DFT results

ordered Ba₂.₅Ca₀.₅Mg₂(101) surface in No. 123, t_film = 4.2 Å by HSE06 → work function Φ 2.6 eV
Y₂ScCu₃ in No. 123 by PBEsol → formation energy per atom -0.2 eV per atom
LaAgAsF, thin film exposing the (100) face, slab thickness of about 8 Å, indexed in the ordered cell, F atoms nearest the surface replaced with H by PBEsol → vertical distance between the top and bottom atoms 7.035 Å, separation between a replacement atom and the closest atom in the rest of the thin film 2.407 Å
Ti4Ru5Ge in P4/mmm, (101) surface, 9.0 Å film by MACE-MPA-0 (machine-learned potential) → surface energy σ 2.7 J m-2
β-Cr₂N in No. 162, titanium-on-chromium substitution (Ti_{Cr}), on 1 of 18 sublattice sites by HSE06 (remark: doubtful: it includes the strain energy of another functional's geometry) → ΔE_sub -3.1 eV
Zr₃Ni(100) surface in No. 63, t_film = 8.0 Å by PBEsol → electronic DOS in a window of about ±0.2 eV centered on the Fermi energy 1.166 states/eV per atom
IrN₂(010) surface in No. 14, t_film = 9.8 Å by MACE-MPA-0+D3(BJ) (machine-learned potential) (remark: doubtful) → surface energy σ 2.6 J m-2
double perovskite La₂ZnRhO₆ by PBEsol → magnetization M 0.1 μB per atom
Ga₆N₅P in No. 146, neutral nitrogen vacancy (V_{N}) (site 1 of 3), cell size N_atoms = 24 by HSE06 → theoretical largest spacing between adjacent energy levels near the Fermi level 0.974 eV, theoretical HOMO-LUMO energy gap ΔEHL 0.467 eV, total spin magnetic moment of the cell 1 μB, maximum local spin moment 0.092 μB
Rb₂LiVBr₆ in No. 164, neutral bromine vacancy (Vac_{Br}), cell size N_atoms = 30 by r2SCAN → avg. 1NN radial relaxation around the defect (+ outward, − inward) 0.244 Å, max. displacement of host atoms 0.295 Å
Ta₃WMo₂(101) surface in No. 123, t_film = 12.1 Å by EAM (force field) → surface energy σ 2.6 J m-2
Au₅Ag₆Sn in No. 71 by PBEsol → electronic DOS in a window of about ±0.4 eV centered on the Fermi energy 0.287 states/eV per atom
RuAuZn₂ in No. 123, neutral antisite gold on the ruthenium sublattice (Au_{Ru}), cell size N_atoms = 32 by PBEsol → electronic DOS in a window of about ±0.4 eV centered on the Fermi energy 0.363 states/eV per atom
ordered Sn₀.₁₂₅Ge₀.₂₅Si₀.₆₂₅ in No. 156, neutral tin vacancy (V_{Sn}) (next to 3 Ge and 1 Si), cell size N_atoms = 48 by r2SCAN → electronic DOS in a window of about ±0.4 eV centered on the Fermi energy 0.134 states/eV per atom
Ca₂N₂I in No. 15 by LDA → electronic DOS in a window of about ±0.2 eV centered on the Fermi energy 0.427 states/eV per atom
HfCu2 in I4/mmm, (110) surface, 4.6 Å film by LDA (remark: doubtful: it includes the strain energy of another functional's geometry) → surface energy σ 1.8 J m-2
MnRh₂In in No. 123, (001) biaxial strain, ε∥ = -1% by PBEsol → unit-cell edge length a 3.059 Å, unit cell dimension c 6.272 Å
Li₁₂As₂BiP in No. 44 by LDA (remark: doubtful: the gap is so narrow that the bands may be inverted) → mh* (harmonic average over directions) 0.403 m_0
ordered InTe₀.₂₅S₀.₇₅ in No. 6 by r2SCAN → volume 27 Å^3/atom
BaGaAlTe₄, thin film exposing the (100) face, ~8 Å thick, indexed on the ordered crystal's axes by PBEsol → unit-cell edge length a 6.662 Å, b 8.421 Å, average nearest-neighbour interatomic distance 2.752 Å, vertical distance between the top and bottom atoms 7.178 Å
ZrNbCu₂Si₄ in No. 99, neutral copper vacancy (V_{Cu}), 32 atoms per supercell, pure elements as reference by HSE06 (remark: doubtful: it includes the strain energy of another functional's geometry) → formation enthalpy 1.4 eV
Bi₃AsS₃(010) surface in No. 11, t_film = 8.2 Å by HISS → electron affinity (EA) 4.4 eV
Ti6PdBi in Pm-3, Sb substituting for Bi, 1 in 4 by r2SCAN → electronic DOS in a window of about ±0.4 eV centered on the Fermi energy 1.032 states/eV per atom
Pt₇Ni₂, thin film exposing the (112̄0) face, ≈7-Å-thick layer, film plane {211} in the underlying cubic frame, outermost Pt exchanged for Au by HSEsol (remark: doubtful) → work function Φ 5.2 eV